{"compound": "an extra Sb atom in amorphous WN", "system": "relaxed from the largest voids, mean over sites", "method": "PBEsol on r2SCAN geometries", "remark": "not checked against measurements; a learned potential made the glass; the glass settled further at some sites", "solution energy (against bulk Sb) [eV]": 1.38}
{"compound": "amorphous SiOCN with 11% H (modelled as Si40O40N18C10H14)", "system": "one Ar atom, at one cell's lowest site, centred 2.87 Å from the nearest atom of the undisturbed glass, closest contact Ar to H 2.86 Å", "method": "r2SCAN+rVV10", "remark": "not checked against measurements; the glass is a bond-switching model", "solution energy (from the free gas, negative if bound) [eV]": -0.26, "zero-point correction to the solution energy [eV]": 0.01}
{"compound": "amorphous SiO2 with one OH group to six Si (modelled as Si36O75H6)", "system": "one Xe atom, at one cell's lowest site, centred 2.97 Å from the nearest atom of the undisturbed glass, closest contact Xe to O 3.22 Å", "method": "r2SCAN+rVV10", "remark": "not checked against measurements; the glass is a bond-switching model", "solution energy (from the free gas, negative if bound) [eV]": -0.12, "zero-point correction to the solution energy [eV]": 0.01}
{"compound": "MoP", "space_group": "P-6m2, #187", "system": "Ru_{Mo}", "method": "RPBE on r2SCAN geometries", "remark": "not checked against measurements", "solution energy (against bulk Ru and bulk Mo) [eV]": 0.84}
{"compound": "Al2Cu", "space_group": "I4/mcm, #140", "system": "Fe_{Cu}, rich limits set by the pure elements or spontaneous vacancies, ignoring other compounds", "method": "PBEsol on r2SCAN geometries", "remark": "not checked against measurements", "solution energy (Cu-rich, Fe from bulk Fe) [eV]": -0.27, "solution energy (Al-rich, Fe from bulk Fe) [eV]": -0.79}
{"compound": "TaN", "space_group": "P-6m2, #187", "system": "Ni_{N}", "method": "PBEsol on r2SCAN geometries", "remark": "not checked against measurements; may not be converged with the cell's size", "solution energy (against bulk Ni and N2) [eV]": 7.83}
{"compound": "ScAl3", "space_group": "Pm-3m, #221", "system": "Ti_{Al}, rich limits set by the pure elements or spontaneous vacancies, ignoring other compounds", "method": "PBEsol on r2SCAN geometries", "remark": "not checked against measurements", "solution energy (Al-rich, Ti from bulk Ti) [eV]": 0.75, "solution energy (Sc-rich, Ti from bulk Ti) [eV]": 0.12}
{"compound": "Hf atom inserted into amorphous Ti42C17N41", "system": "relaxed from the largest voids, mean over sites", "method": "PBEsol on r2SCAN geometries", "remark": "not checked against measurements; a learned potential made the glass", "solution energy (against bulk Hf) [eV]": -2.42}
{"compound": "Nb2N", "space_group": "P-31m, #162", "system": "Mo_{Nb}", "method": "PBEsol on r2SCAN geometries", "remark": "not checked against measurements", "solution energy (against bulk Mo and bulk Nb) [eV]": 0.99}
{"compound": "AlOs", "space_group": "Pm-3m, #221", "system": "F_{i}, most stable site, F next to 2 Al and 2 Os, F taken from F2 gas", "method": "r2SCAN meta-GGA", "remark": "not checked against measurements", "solution energy (without zero-point energy) [eV]": 1.15, "solution energy (with zero-point energy) [eV]": 1.18}
{"compound": "Al3Ti", "space_group": "I4/mmm, #139", "system": "Mg_{Ti}", "method": "optB86b-vdW on r2SCAN geometries", "remark": "not checked against measurements", "solution energy (against bulk Mg and bulk Ti) [eV]": 2.01}
{"compound": "vitreous SiO2", "system": "one Xe atom, at one cell's lowest site, centred 3.54 Å from the nearest atom of the undisturbed glass, closest contact Xe to O 3.58 Å", "method": "rev-vdW-DF2 on r2SCAN+rVV10 geometries", "remark": "not checked against measurements; a learned potential made the glass", "solution energy (from the free gas, negative if bound) [eV]": -0.43}
{"compound": "TiSi2", "space_group": "Fddd, #70", "system": "Ge_{Ti}", "method": "PBEsol on r2SCAN geometries", "remark": "not checked against measurements", "solution energy (against bulk Ge and bulk Ti) [eV]": 4.55}
{"compound": "Pd atom inserted into amorphous WN", "system": "relaxed from the largest voids, mean over sites", "method": "r2SCAN meta-GGA", "remark": "not checked against measurements; a learned potential made the glass; the glass settled further at some sites", "solution energy (against bulk Pd) [eV]": 0.87}
{"compound": "OSG (SiCOH) with two methyl groups per three Si atoms (modeled as Si27C18O45H54)", "system": "one triplet O2 molecule, at one cell's lowest site, centred 2.67 Å from the nearest atom of the undisturbed glass, closest contact O to H 2.61 Å", "method": "rev-vdW-DF2 on r2SCAN+rVV10 geometries", "remark": "not checked against measurements; the glass is a bond-switching model; the search can miss sites where the gas takes an electron or reacts", "solution energy (from the free gas, negative if bound) [eV]": -0.23}
{"compound": "V atom inserted into amorphous SiO2", "system": "charge +2, Fermi level at mid-gap, mean over cells' lowest sites", "method": "HSE06 on r2SCAN geometries", "remark": "not checked against measurements; a learned potential made the glass", "solution energy (against a free V atom) [eV]": -2.96}
{"compound": "phosphosilicate glass (PSG) with P:Si = 1:8 (Si32P4O74 model)", "system": "one Cl2 molecule, at one cell's lowest site, centred 2.89 Å from the nearest atom of the undisturbed glass, closest contact Cl to O 3.06 Å", "method": "PBE0-D3(BJ) on r2SCAN+rVV10 geometries", "remark": "not checked against measurements; the glass is a bond-switching model", "solution energy (from the free gas, negative if bound) [eV]": -0.37}
{"compound": "HfN", "space_group": "Fm-3m, #225", "system": "one O atom captured by the Hf monovacancy, O next to 3 Hf and 4 N, including the vacancy's formation, O taken from O2 gas, removed Hf referred to the pure element", "method": "PBEsol on rescaled r2SCAN geometries", "remark": "not checked against measurements; a site further from the vacancy may bind it more", "solution energy (without zero-point energy) [eV]": 1.68, "solution energy (with zero-point energy from r2SCAN) [eV]": 1.74}
{"compound": "WN", "space_group": "Pm-3m, #221", "system": "one F atom captured by the W monovacancy, F next to 3 W, host N displaced off the lattice sites, including the vacancy's formation, F taken from HF with release of H2, removed W referred to the pure element", "method": "r2SCAN meta-GGA", "remark": "not checked against measurements", "solution energy (without zero-point energy) [eV]": 2.37, "solution energy (with zero-point energy) [eV]": 2.32}
{"compound": "AlNi", "space_group": "Pm-3m, #221", "system": "Ti_{Ni}", "method": "RPBE on r2SCAN geometries", "remark": "not checked against measurements", "solution energy (against bulk Ti and bulk Ni) [eV]": 1.76}
{"compound": "Ti2N", "space_group": "P42/mnm", "system": "Ge on Ti's site", "method": "RPBE on r2SCAN geometries", "remark": "not checked against measurements", "solution energy (against bulk Ge and bulk Ti) [eV]": 3.45}
{"compound": "NiSi", "space_group": "Pnma, #62", "system": "Au_{Si}, rich limits set by the pure elements or spontaneous vacancies, ignoring other compounds", "method": "PBEsol on r2SCAN geometries", "remark": "not checked against measurements", "solution energy (Ni-rich, Au from bulk Au) [eV]": 0.59, "solution energy (Si-rich, Au from bulk Au) [eV]": 1.77}
{"compound": "Sn atom inserted into amorphous Ru37Ta37N26", "system": "relaxed from the largest voids, mean over sites", "method": "RPBE on r2SCAN geometries", "remark": "not checked against measurements; a learned potential made the glass", "solution energy (against bulk Sn) [eV]": 1.86}
{"compound": "Mn atom inserted into amorphous SiO2", "system": "charge 0, mean over cells' lowest sites", "method": "DD-PBE0 on r2SCAN geometries", "remark": "not checked against measurements; a learned potential made the glass", "solution energy (against a free Mn atom) [eV]": -0.19}
{"compound": "amorphous SiOC (9 at.% C, no H, modeled as Si42C10O64)", "system": "one Ar atom, at one cell's lowest site, centred 3.4 Å from the nearest atom of the undisturbed glass, closest contact Ar to O 3.41 Å", "method": "r2SCAN+rVV10", "remark": "not checked against measurements; the glass is a bond-switching model", "solution energy (from the free gas, negative if bound) [eV]": -0.27, "zero-point correction to the solution energy [eV]": 0.01}
{"compound": "Ge atom inserted into amorphous Al2O3", "system": "charge +1, Fermi level at mid-gap, mean over cells' lowest sites", "method": "r2SCAN+rVV10 on r2SCAN geometries", "remark": "not checked against measurements; a learned potential made the glass", "solution energy (against bulk Ge) [eV]": 2.25, "solution energy (against a free Ge atom) [eV]": -1.81}
{"compound": "interstitial Ni solute atom in organically modified silicate glass (SiCOH) with two methyl groups to every three Si", "system": "charge +2, Fermi level at mid-gap, mean over cells' lowest sites", "method": "r2SCAN meta-GGA", "remark": "not checked against measurements; the glass is a bond-switching model", "solution energy (against bulk Ni) [eV]": 4.65, "solution energy (against a free Ni atom) [eV]": 0.06}
{"compound": "W", "space_group": "Im-3m, #229", "system": "N_{i}, most stable site, N next to 6 W, N taken from N2 gas", "method": "PBEsol on rescaled r2SCAN geometries", "remark": "the same calculation in r2SCAN missed its lab check on heats of solution", "solution energy (without zero-point energy) [eV]": 1.15, "solution energy (with zero-point energy from r2SCAN) [eV]": 1.18}
{"compound": "interstitial Co solute atom in organically modified silicate glass (SiCOH) with two methyl groups to every three Si", "system": "charge -1, Fermi level at mid-gap, mean over cells' lowest sites", "method": "PBEsol on r2SCAN geometries", "remark": "not checked against measurements; the glass is a bond-switching model", "solution energy (against bulk Co) [eV]": 5.94, "solution energy (against a free Co atom) [eV]": 0.12}
{"compound": "Ru", "space_group": "P63/mmc, #194", "system": "F_{i}, most stable site, F next to 4 Ru, F taken from F2 gas", "method": "r2SCAN+rVV10 on rescaled r2SCAN geometries", "remark": "not checked against measurements", "solution energy (without zero-point energy) [eV]": 3.14, "solution energy (with zero-point energy from r2SCAN) [eV]": 3.20}
{"compound": "amorphous Al2O3", "system": "one He atom, at one cell's lowest site, centred 2.54 Å from the nearest atom of the undisturbed glass, closest contact He to O 2.58 Å", "method": "rev-vdW-DF2 on r2SCAN+rVV10 geometries", "remark": "not checked against measurements; a learned potential made the glass", "solution energy (from the free gas, negative if bound) [eV]": 0.16}
{"compound": "hydrogenated amorphous silicon carbon nitride (SiCN:H) with 21 at.% H (model composition Si46N32C26H28)", "system": "one CH4 molecule, at one cell's lowest site, centred 2.16 Å from the nearest atom of the undisturbed glass, closest contact H to H 1.79 Å", "method": "rev-vdW-DF2 on r2SCAN+rVV10 geometries", "remark": "not checked against measurements; the glass is a bond-switching model; for the intact gas, which may also react with the glass", "solution energy (from the free gas, negative if bound) [eV]": 0.30}